compound  space group  case  theory  remark  result
CaFeSn3  I4mm  (100) slab, 7.1 Å film  r²SCAN  doubtful: it includes the strain energy of another functional's geometry  surface energy 0.6 J/m2
TiWPt2Si4  P4/mmm  neutral Ti antisite on the Pt site (next to 2 Pt, 8 Si and 4 W), 32-atom cell  HSE12s  -  density of states within about 0.4 eV of the Fermi level 0.410 states/eV per atom
Ga2AsBi  I-42d  (110) slab, 6.4 Å film  r²SCAN  -  electron affinity 4.5 eV
Fe2Pd8Ag  -  (100) film, about 13 Å thick (on the ordered crystal's own axes), with Mn for the outermost Fe  GGA-PBEsol  -  mean distance to the nearest neighbour 2.614 Å; height between the outermost atoms 12.26 Å; distance from a replaced site to the nearest atom of the rest of the film 2.536 Å
Zr3SSe3Te2  P3m1  Te-site As (site 1 of 2), 1 in 8  LDA  doubtful: it includes the strain energy of another functional's geometry  substitution energy 1.0 eV
Ru4Ni  Immm  (001) surface, 6.5 Å film  LDA  -  density of states within about 0.2 eV of the Fermi level 1.262 states/eV per atom
Ruddlesden-Popper barium orthostannate  -  (100) slab, 4.2 Å film  HSE  -  theoretical smallest direct gap 3.615 eV
CuInSn  R-3m  (11-20) slab, 4.5 Å film  HSE  -  theoretical band gap 0.0 eV